Simulation summary

Within r2SCAN with HSE06's shift, a-(TiO$_{2}$)$_{0.258}$(Ta$_{2}$O$_{5}$)$_{0.124}$(TeO$_{2}$)$_{0.618}$ (remark: a learned potential made the glass) is found to have a computed Tauc gap of 3.62 eV and a refractive index at a wavelength of 633 nm of 2.204.

a-(Y$_{2}$O$_{3}$)$_{0.325}$(TiO$_{2}$)$_{0.344}$(HfO$_{2}$)$_{0.212}$(ZrO$_{2}$)$_{0.119}$ was studied in r2SCAN with HSE06's shift (remark: a learned potential made the glass), where its computed Tauc gap equals 4.51 eV and its refractive index at a wavelength of 633 nm equals 2.127.

a-Ga$_{12}$Sb$_{50}$Te$_{38}$ was studied in r2SCAN with HSE06's shift (remark: a learned potential made the glass; this method failed a lab check: Tauc gap, between like materials), where its computed Tauc gap equals 0.365 eV.

Within r2SCAN with HSE06's shift, amorphous Ge38In12Te50 (remark: a learned potential made the glass; this method failed a lab check: Tauc gap, between like materials) is found to have a computed Tauc gap of 0.507 eV.

a-(Ta$_{2}$O$_{5}$)$_{0.272}$(ZrO$_{2}$)$_{0.4}$(Al$_{2}$O$_{3}$)$_{0.184}$(La$_{2}$O$_{3}$)$_{0.144}$ was studied in r2SCAN with HSE06's shift (remark: a learned potential made the glass), where its computed Tauc gap equals 5.07 eV and its refractive index at a wavelength of 633 nm equals 2.031.

Within r2SCAN with HSE06's shift, amorphous Hf88Al12 oxide (remark: a learned potential made the glass) is found to have a computed Tauc gap of 5.41 eV and a refractive index at a wavelength of 633 nm of 2.068.

a-Ge$_{20}$As$_{26}$P$_{14}$Te$_{40}$ was studied in r2SCAN with HSE06's shift (remark: a learned potential made the glass; this method failed a lab check: Tauc gap, between like materials), where its computed Tauc gap equals 0.513 eV.

Within r2SCAN with HSE06's shift, a-(HfO$_{2}$)$_{0.92}$(TiO$_{2}$)$_{0.08}$ (remark: a learned potential made the glass) is found to have a computed Tauc gap of 4.36 eV and a refractive index at a wavelength of 633 nm of 2.123.